Simulation summary

With PBEsol, we obtain for S segregated to a substitutional site at the Σ5 (210)[001] STGB in fcc Cu (0.14 nm² of boundary per S atom, tensile test along the boundary normal at T = 0 K, in-plane lattice constants held fixed, 30-site bicrystal, shortest in-plane dimension 3.6 Å, boundary separation 12 Å) (remark: not checked against measurements; less sure, as a step didn't converge; a rearranged structure's, as it gave way in part first, so it may depend much on the loading steps; usually a few % past an instability) a maximum normal stress in a first-principles tensile test of 12.4 GPa.
Calculations on a periodically ordered alloy containing 1 Nb_Ru per 16 Ru lattice sites in ruthenium metal (Ru) (P6₃/mmc, hexagonal) (cell formula Ru₁₅Nb, SG P6̄m2, charge 0, tensile axis [0001], other σij = 0) with PBEsol (remark: not checked against measurements; earlier instabilities weren't tested; the pure host has one before its peak) yield a tensile σ_ideal (first true-stress peak) of 41.4 GPa, an engineering strain corresponding to the ideal tensile strength of 11.2 % and an ideal tensile strength change (σ_alloy − σ_host)/σ_host of -13.0 %.
With PBEsol, we obtain for a periodically ordered alloy containing 1 Se_Mo per 16 Mo lattice sites in molybdenum (Mo) (Im3̄m, cubic) (charge-neutral Mo₁₅Se cell with Pm-3m symmetry, uniaxial tensile loading along [100], all other stress components relaxed to zero) (remark: not checked against measurements; earlier instabilities weren't tested) a tensile σ_ideal (first true-stress peak) of 24.3 GPa, an engineering strain corresponding to the ideal tensile strength of 12.5 % and an ideal tensile strength change (σ_alloy − σ_host)/σ_host of -19.2 %.